HSE06 ΔSCF on r2SCAN geometries run on amorphous form of InGaZnO4, O atom (of a hydroxyl; neighbours Zn at 1.93 Å (which has 4 O), In at 2.08 Å (6 O); H at 0.986 Å; 0.99 Å from the defect) at interstitial H (charge +1; as a hydroxyl; nearest metals Zn at 2.5 Å, In at 2.6 Å, Ga at 3.0 Å, In at 3.0 Å and In at 3.2 Å) (remark: a learned potential made the glass; includes a lasting rearrangement of the glass; without the cell's charged background, about 0.2 eV higher per unit of positive charge) finished: ΔE_B(O 1s) with respect to the pristine-film O average = 0.97 eV